{"compound": "Ti2AlN", "space_group": "R3m", "method": "DFT-r2SCAN", "λ_dip (reflectance) [nm]": 580, "dip reflectance [%]": 47}
{"compound": "Ti3Rh2", "space_group": "P4/mmm", "method": "DFT-r2SCAN", "λ_dip (reflectance) [nm]": 560, "dip reflectance [%]": 43}
{"compound": "CaPd4AuSn2", "space_group": "R-3m", "method": "DFT-r2SCAN", "λ_dip (reflectance) [nm]": 480, "dip reflectance [%]": 38}
{"compound": "YMgAlGe2", "space_group": "P3m1", "method": "DFT-r2SCAN", "λ_dip (reflectance) [nm]": 550, "dip reflectance [%]": 44}